HfZrO4 (Pc), Al on Hf's site next to Si on Hf's site, polar orthorhombic phase, Hf and Zr in alternate (001) planes, charge -1, C1 symmetry, local vibrational mode: the 3rd highest of 3; r2SCAN meta-GGA; KE(defect Si)/KE(mode) 0.40; fraction of the mode's kinetic energy on one O atom 1.66 Å from the defect Si atom 0.36; fraction of the mode's kinetic energy on one O atom 1.68 Å from the defect Si atom 0.08; fraction of the mode's kinetic energy on one O atom 1.65 Å from the defect Si atom 0.04
a free-standing (0001) film of 2 cation layers cut from wurtzite (P63mc) AlN, 2×2 cell, with 3 × (OH⁻ added on the positive face and H⁺ added on the negative face) per 33 Å² cell; r2SCAN on r2SCAN+rVV10 geometries (remark: not checked against measurements; it may have no barrier to the lower form; only metastable); surface energy per unit area (mean of both faces, relative to the crystal and free H2O at 0 K) 0.05 J m-2; relative energy (bulk P63mc wurtzite plus free H$_2$O at 0 K set to zero) 25.3 meV per cation
amorphous Ga-Zn mixed oxide with a molar Ga-to-Zn ratio of 2:1, O atom (bonded to 3 Ga and 1 Zn at 1.88 to 2.18 Å), quenched sample no. 5, free of defects; HSE06 on r2SCAN geometries (remark: such values missed their lab check; a learned potential made the glass); nuclear quadrupole coupling constant C_Q of ¹⁷O -2.81 MHz
bare W(110), ordered monolayer of C6H6O (R-OH → RO* + ½ H2, R = phenyl), 4.72 molecules per nm², 2 per cell; rev-vdW-DF2 (remark: not checked against measurements; a ring has leant over, and binds through its carbons); SAM formation energy per molecule vs the unfunctionalized surface and gas-phase precursor (negative if exothermic) -2.10 eV; grafting energy per unit area from the vapour onto the ungrafted surface (negative = favourable) -9.9 eV/nm²
interstitial O in amorphous In-Zn oxide (In:Zn = 2:1), at a site where it rests at charge 0 as a peroxide ion, with O bonded to In at 2.21 Å, In at 2.37 Å, and O bonded to In at 2.18 Å, In at 2.18 Å; HISS (remark: a learned potential made the glass; not checked against measurements, and a related check on crystals missed; a single hole may be bound too weakly; one site in one model; includes a lasting rearrangement of the glass); effective U of the defect -1.96 eV
decomposition of Si$_3$H$_8$* to SiH$_3$SiH$_2$* + SiH$_3$* on t-MoSi$_2$(112) with Si termination and a precoverage of 6.5 Br/nm², A = 1.24 nm²; r2SCAN+rVV10//rev-vdW-DF2 (remark: the same calculation in rev-vdW-DF2 missed its lab check on clean surfaces' barriers; the surface itself rearranges; the layer rearranges into a higher form than its reference, and a lower one may exist; the layer has a lower arrangement that the search missed; the barrier may be too high, as the path starts above the reactants' lowest state); reverse reaction barrier with respect to separately adsorbed products 1.80 eV
the gas-phase protolysis WH2Cp2 + CH3CH2OH → WH2(CH3CH2O)Cp + CpH; PW6B95-D3(BJ)//ωB97X-D3(BJ) (remark: the same calculation in ωB97M-V missed its lab check on transition metals' reaction enthalpies); H(products) − H(reactants) at 298 K 131.0 kJ mol⁻¹
bare In0.5Ga0.5As(110), etch step *GaBr2 + Br2(g) → *GaBr2-Br + Br (on 1 As), where Br is shared with In (Br2 splitting its Br-Br bond; once the site has reacted with 2 Br2), 1.46 nm² cell; r2SCAN+rVV10 (remark: the alloy is an ordered stand-in; the reference surface relaxed to a lower form; the saddle covers only a later part of the step); transition-state Bader charge of the reacting As atom -0.24 e; transition-state Bader charge of the reacting Ga atom 1.18 e
amorphous In-Ga-Zn-O (In:Ga:Zn = 1:2:1), In atom (neighbours O at 2.02, 2.14, 2.16, 2.21 and 2.25 Å; nearest metal Ga at 3.27 Å), quenched sample no. 6, free of defects; HSE06 ΔSCF on r2SCAN geometries (remark: not checked against measurements; a learned potential made the glass); E$_B$(In 3d) − ⟨E$_B$(In 3d, defect-free film)⟩ 0.02 eV
CH$_2$N(CH$_2$)CH$_2$CH$_2$N* → CH$_2$N(CH)CH$_2$CH$_2$N* + H* on Co/Si-terminated CoSi$_2$(110); RPBE//rev-vdW-DF2; reaction barrier measured from the adsorbed reactant 0.76 eV
cubic gallium arsenide, chromium dopant on a gallium site (Cr$_{Ga}$), neutral defect with 3 unpaired electrons; HSE06 hybrid DFT (remark: rough, as its electronic state depends on the k-points); shortest Cr–As distance around Cr (×4) 2.47 Å
Sr-Sn co-doped h-BN-like AlN (8.33% Sr, 8.33% Sn of cation sites), constrained to be planar, zero pressure, one Al$_{40}$Sr$_4$Sn$_4$N$_{48}$ SQS; r2SCAN+rVV10; cell volume normalized per cation site 21.80 Å³; lattice constant ratio (c/a) 1.286
otherwise clean Ge(001)-2×1, reaction CH(CH3)2* → H* + C3H6(g) (β-hydride elimination; the group's β H atom goes to a surface Ge atom that is two bonds from its site) at the two atoms of one dimer (Ge-CH(CH3)2 and Ge-H), 2.56 nm² cell; r2SCAN+rVV10; transition-state interatomic distance of the H–Ge bond made in the reaction 1.62 Å; R(C-H) in the transition-state geometry, bond broken 1.90 Å; transition-state interatomic distance of the Ge–C bond broken in the reaction, smaller of two values 2.32 Å; transition-state interatomic distance of the Ge–C bond broken in the reaction, larger of two values 3.13 Å; lower bound on the TS imaginary frequency 542 cm^-1
clean (110) surface of RuAl, F atom (bonded to Al and Ru of the surface; one of 3 alike) of reacted hexafluorobutadiene (split into 3 × F (on Al and Ru) and C4F3 (on Al and Ru)), coverage 1.00 × 10¹⁴ cm⁻²; r2SCAN ΔSCF on r2SCAN+rVV10 geometries (remark: not checked against measurements; other products may be lower); ΔE$_B$(F 1s) + Φ(adsorbate-free surface), relative to the average over 6 F bonded to C in gaseous C$_4$F$_6$ -5.46 eV; initial-state part of the F 1s shift (relative to F bonded to C in gaseous C4F6, a mean over 6 such atoms, after adding the adsorbate-free surface's work function) -1.92 eV; final-state (screening) part of the F 1s shift (relative to F bonded to C in gaseous C4F6, a mean over 6 such atoms, after adding the adsorbate-free surface's work function) -3.54 eV
hydroxylated α-cristobalite SiO$_2$(101) (single silanols, 4.9 OH/nm²), band of the O-H stretch of hydrogen-bonded OH bonded to Si (one mode per cell) at the reacting site after the step O-HfCl3* + MeOH → O-HfCl2(OMe)* + HCl (earlier: HfCl4 binds at O-H and loses Cl as HCl), simulation cell of 1.6 nm²; r2SCAN+rVV10 (remark: such values missed their lab check in r2SCAN+rVV10; the product may have lower forms; rough for a hydrogen-bonded group); Morse-corrected vibrational frequency 3165 cm^-1
β-Si3N4(0001) with 6.0 NH2 and 6.0 NH per nm², band of the antisymmetric Hf-N stretch of N bonded to two C and Hf (mixed with the rock of CH3 bonded to N; one mode per cell) at the reacting site after the step N-H* + Hf(NMe2)4 → N-Hf(NMe2)3* + HNMe2, 1.5 nm² cell; DFT (PBEsol) (remark: not checked against measurements; the product may have lower forms; less sure, as it couples to atoms that were held); out-of-plane IR intensity per cell 6.9 km/mol
Al(N(CH3)2)2(acac) adsorbed on Al/Cu-terminated η2-CuAl(001) (axes b < c < a), acac: acetylacetonate; RPBE//rev-vdW-DF2 (remark: the same calculation in rev-vdW-DF2 missed its lab check); chemisorption or physisorption energy (negative if bound) -0.71 eV; reaction energy of formation from solid aluminum and the gases CH$_4$, H$_2$O, NH$_3$ and H$_2$ 8.15 eV
Ta$_2$AlC (P6$_3$/mmc), nickel diffusing interstitially; r2SCAN meta-GGA; magnetic moment of the nickel atom in the minimum-energy configuration 0 μ_B; ground-state relaxation volume 6.9 Å³; shortest Ni-Al distance in the lowest-energy state 2.18 Å; shortest Ni-Ta distance in the lowest-energy state 2.80 Å
amorphous In-Ga-Zn-O (In:Ga:Zn = 1:1:2), O atom (bonded to 2 In and 2 Zn; 3.33 Å from the defect) at an O vacancy (charge +2; the missing O was bonded to 4 Zn; nearest metals Zn at 2.2 Å, Zn at 2.5 Å, Zn at 2.6 Å, Ga at 3.3 Å and Ga at 3.6 Å); r2SCAN meta-GGA (remark: such values missed their lab check; a learned potential made the glass); nuclear quadrupole coupling constant C_Q of ¹⁷O -2.41 MHz; asymmetry parameter η of the electric field gradient tensor 0.19
silicon (100) surface (2×1) whose dimers each carry one hydrogen atom and one OH group, with all the groups on the same side of the row, O atom (in a molecule with no bond to the surface; bonded to C and Si; accepting 2 H bonds from O) of intact adsorbed SiMe3(OEt), coverage 0.85 × 10¹⁴ cm⁻²; HSE06 ΔSCF on r2SCAN+rVV10 geometries (remark: not checked against measurements; the surface is metastable, as it has a lower form); core-level O 1s binding-energy shift (relative to O bonded to C and Si in gaseous SiMe3(OEt)) 0.15 eV
amorphous In-Ga-Zn oxide (In:Ga:Zn = 2:3:1), O atom (bonded to 3 Ga and 1 Zn; 3.61 Å from the defect) at an O vacancy with one H 2.9 Å away (charge -1; as H on metal; the missing O was bonded to 1 In and 2 Ga; the metals nearest to the vacant site are Ga at 1.4 Å, Ga at 1.6 Å, In at 2.2 Å, Ga at 2.8 Å and Ga at 3.5 Å); LAK on r2SCAN geometries (remark: such values missed their lab check; a learned potential made the glass; metals trap two of the electrons, and in HSE06 such forms are almost never as stable as charge +1); nuclear quadrupole coupling constant C_Q of ¹⁷O 2.05 MHz
Ge at the Σ5 (210)[001] symmetric tilt grain boundary in fcc Ir, one solute atom per 0.83 nm²; r2SCAN meta-GGA (remark: only its sign was checked against measurements; the fracture surfaces are metastable); free-surface minus interface segregation energy per solute atom (Rice-Wang, negative = embrittling), with the most stable site on either fracture surface -1.44 eV; ΔW$_{sep}$ (solute at its lowest-energy fracture-surface site) -0.28 J m-2
monoclinic hafnium oxide (P2$_1$/c), calcium dopant on a hafnium site next to an oxygen vacancy defect (Ca$_{Hf}$–v$_{O}$), O site with Hf coordination number 3 and average bond distance 2.08 Å, supercell moment 0 μB for charge +2, 1 μB for charge +1, metastable atomic arrangement for charge +1; HSE06 hybrid DFT (remark: one charge is never the lowest (negative U); the host also self-traps holes; such values missed their lab check); luminescence band width at 0 K for capture of a hole by the defect with charge +1 0.51 eV
initially bare Rh(100), after adsorbing 20.9 Cl per nm², 1.15 nm² cell; r2SCAN+rVV10 (remark: a rebuilt layer, which a real surface needn't reach; from a provisional projection; its electronic state is in doubt; r2SCAN+rVV10's magnetism here may be an artefact); mean Cl–Rh pair ICOHP for added Cl located more than 0.6 Å below the topmost of its 3 bonded Rh -1.91 eV; average Cl-Rh bond order (ICOBI) for added Cl bonded to 3 Rh (at least one of them more than 0.6 Å above the Cl) 0.28